Calculated properties

Calculations on the band of the O-H stretch of OH bonded to Hf (the 3rd highest in wavenumber of 3 such; one mode per cell) at the reacting site before the step Hf-O-H* + GaMe3 → Hf-O-GaMe2* + CH4 (earlier: HfCl4 binds at O-H and loses Cl as HCl, then H2O replaces the grafted group's Cl with OH, releasing HCl (three times)) on SiO2(101) (α-cristobalite, 4.9 single silanols/nm²) (supercell cross-section 1.6 nm²) with DFT-PBEsol (remark: such values missed their lab check in r2SCAN+rVV10) yield a harmonic vibrational frequency of 3709 cm⁻¹.